Computed values

## amorphous InGaZnO4 of low density (5.24 g/cm³), O atom (bonded to 2 In and 1 Ga; 3.58 Å from the defect) at interstitial H (charge +1; as a hydroxyl; nearest metals In at 2.6 Å, In at 2.6 Å, In at 2.9 Å, Ga at 3.1 Å and In at 3.1 Å)
r²SCAN results
remark: not checked against measurements; a learned potential made the glass; without the cell's charged background, about 0.2 eV higher per unit of positive charge; with the core hole its sign may differ
initial-state O 1s core-level binding energy shift relative to the O average in the defect-free film: 0.04 eV
O 1s binding energy shift in the initial-state approximation, relative to the same atom without the defect: 0.04 eV